DFT results

HSE06 on r²SCAN geometries run on a-GaZnO (Ga:Zn = 1:5), Zn atom (bonded to 3 O; to 4 O without the defect; 2.64 Å from the defect) at an O vacancy (charge +2; the missing O was bonded to 1 Ga and 2 Zn; nearest metals Zn at 2.3 Å, Zn at 2.6 Å, Zn at 2.7 Å, Zn at 2.7 Å and Ga at 3.1 Å) (remark: such values missed their lab check; a learned potential made the glass; includes a lasting rearrangement of the glass) finished: QCC C_Q for Zn-67 = 54.5 MHz
LAK on r²SCAN geometries run on low-density a-InGaZnO4 (ρ = 5.24 g/cm³), Zn atom (bonded to 4 O; to 5 O without the defect; 2.47 Å from the defect) at an O vacancy (charge 0; the missing O was bonded to 2 In and 2 Zn; nearest metals In at 2.1 Å, In at 2.1 Å, Zn at 2.5 Å, Zn at 2.6 Å and Ga at 3.7 Å) (remark: such values missed their lab check; a learned potential made the glass; includes a lasting rearrangement of the glass) finished: QCC C_Q for Zn-67 = 21.8 MHz
LAK on r²SCAN geometries run on a-InZnO (In:Zn = 1:3), Zn atom (bonded to 4 O; 3.96 Å from the defect) at interstitial H (charge -1; as H on metal; nearest metals Zn at 1.7 Å, Zn at 1.8 Å, Zn at 2.5 Å, Zn at 2.6 Å and Zn at 3.0 Å) (remark: such values missed their lab check; a learned potential made the glass; usually not the lowest form at this charge; includes a lasting rearrangement of the glass) finished: QCC C_Q for Zn-67 = -16.3 MHz
HSE06 on r²SCAN geometries run on a-In–Ga–Zn–O with cation ratio In:Ga:Zn = 1:1:2, Zn atom (bonded to 4 O at 1.96 to 2.04 Å), defect-free quenched configuration #1 (remark: such values missed their lab check; a learned potential made the glass) finished: QCC C_Q for Zn-67 = 9.6 MHz
r²SCAN with semicore states run on a-In–Ga–Zn–O with cation ratio In:Ga:Zn = 3:1:2, Zn atom (bonded to 4 O at 1.92 to 2.05 Å), defect-free quenched configuration #3 (remark: such values missed their lab check; a learned potential made the glass) finished: QCC C_Q for Zn-67 = 11.3 MHz
HSE06 on r²SCAN geometries run on a-GaZnO (Ga:Zn = 1:2), Zn atom (bonded to 4 O at 1.94 to 2.02 Å) (the highest in coupling of 3 such), defect-free quenched configuration #2 (remark: such values missed their lab check; a learned potential made the glass) finished: QCC C_Q for Zn-67 = 20.5 MHz
HSE06 on r²SCAN geometries run on a-In–Ga–Zn–O with cation ratio In:Ga:Zn = 4:2:3, Zn atom (bonded to 4 O; 2.53 Å from the defect) at interstitial H (charge -1; as H on metal; nearest metals Ga at 1.8 Å, In at 1.8 Å, Zn at 2.5 Å, In at 2.8 Å and Ga at 2.8 Å) (remark: such values missed their lab check; a learned potential made the glass; usually not the lowest form at this charge) finished: QCC C_Q for Zn-67 = -42.7 MHz
LAK on r²SCAN geometries run on a-InZnO (In:Zn = 1:5), Zn atom (bonded to 5 O; to 4 O without the defect; 2.44 Å from the defect) at interstitial H (charge +1; as a hydroxyl; nearest metals Zn at 2.4 Å, Zn at 2.4 Å, Zn at 2.4 Å, Zn at 2.5 Å and Zn at 2.5 Å) (remark: such values missed their lab check; a learned potential made the glass) finished: QCC C_Q for Zn-67 = 20.0 MHz
HSE06 on r²SCAN geometries run on a-In–Ga–Zn–O with cation ratio In:Ga:Zn = 2:1:3, Zn atom (bonded to 4 O at 1.92 to 2.04 Å), defect-free quenched configuration #1 (remark: such values missed their lab check; a learned potential made the glass) finished: QCC C_Q for Zn-67 = 30.3 MHz
HSE06 on r²SCAN geometries run on a-InZnO (In:Zn = 1:1), Zn atom (bonded to 4 O at 1.95 to 2.05 Å), defect-free quenched configuration #2 (remark: such values missed their lab check; a learned potential made the glass) finished: QCC C_Q for Zn-67 = 26.8 MHz
LAK on r²SCAN geometries run on a-In–Ga–Zn–O with cation ratio In:Ga:Zn = 1:3:2, Zn atom (bonded to 3 O; to 5 O without the defect; 2.42 Å from the defect) at interstitial H (charge -1; as H on metal; nearest metals Ga at 1.6 Å, Ga at 2.4 Å, Zn at 2.4 Å, Ga at 2.8 Å and Zn at 2.9 Å) (remark: such values missed their lab check; a learned potential made the glass; usually not the lowest form at this charge; includes a lasting rearrangement of the glass; the sign means little, as η is near 1) finished: QCC C_Q for Zn-67 = 44.7 MHz
r2SCAN run on a-In–Ga–Zn–O with cation ratio In:Ga:Zn = 5:1:6, Zn atom (bonded to 5 O; 3.77 Å from the defect) at an O vacancy (charge +2; the missing O was bonded to 1 In and 3 Zn; nearest metals Zn at 1.8 Å, Zn at 2.4 Å, Zn at 2.5 Å, Zn at 2.9 Å and In at 3.2 Å) (remark: such values missed their lab check; a learned potential made the glass; the sign means little, as η is near 1) finished: QCC C_Q for Zn-67 = 8.6 MHz, asymmetry parameter η of the electric field gradient tensor = 0.94
LAK on r²SCAN geometries run on a-In–Ga–Zn–O with cation ratio In:Ga:Zn = 1:3:6, Zn atom (bonded to 5 O; 3.56 Å from the defect) at an O vacancy holding one H (charge +1; as H on metal; the missing O was bonded to 1 In, 1 Ga and 2 Zn; nearest metals Ga at 1.9 Å, Zn at 2.0 Å, Zn at 2.4 Å, In at 2.8 Å and Zn at 3.6 Å) (remark: such values missed their lab check; a learned potential made the glass) finished: QCC C_Q for Zn-67 = -14.0 MHz
r2SCAN run on a-In–Ga–Zn–O with cation ratio In:Ga:Zn = 1:1:4, Zn atom (neighbours O at 1.93, 1.95 and 2.00 Å; H at 1.76 Å; nearest metal Zn at 3.08 Å; 1.76 Å from the defect) at an O vacancy holding one H (charge +1; as H on metal; the missing O was bonded to 1 In and 3 Zn; nearest metals Zn at 1.9 Å, Zn at 1.9 Å, Zn at 1.9 Å, In at 2.4 Å and Zn at 3.4 Å) (remark: such values missed their lab check; a learned potential made the glass) finished: QCC C_Q for Zn-67 = 19.4 MHz, asymmetry parameter η of the electric field gradient tensor = 0.63